Calculated properties

HN(CH3)2 on the (10-11) surface of ruthenium | r²SCAN+rVV10//rev-vdW-DF2 (remark: the same calculation in rev-vdW-DF2 missed its lab check on binding energies) | harmonic free energy of adsorption at 10 Pa (200 °C): -0.41 eV | harmonic free energy of adsorption at 10 Pa (300 °C): -0.16 eV | harmonic free energy of adsorption at 10 Pa (400 °C): 0.09 eV
BH2F on the (111) surface of molybdenum | RPBE//rev-vdW-DF2 (remark: the same calculation in rev-vdW-DF2 missed its lab check on binding energies) | harmonic free energy of adsorption at 10 Pa (200 °C): -0.09 eV | harmonic free energy of adsorption at 10 Pa (300 °C): 0.17 eV | harmonic free energy of adsorption at 10 Pa (400 °C): 0.42 eV
Mo((CH3)3CN)2(N(CH3)2)2 adsorbed on Mo/Si-terminated tetragonal MoSi2(110) | r²SCAN+rVV10//rev-vdW-DF2 (remark: the same calculation in rev-vdW-DF2 missed its lab check on binding energies) | harmonic free energy of adsorption at 10 Pa (200 °C): -1.35 eV | harmonic free energy of adsorption at 10 Pa (300 °C): -0.94 eV | harmonic free energy of adsorption at 10 Pa (400 °C): -0.53 eV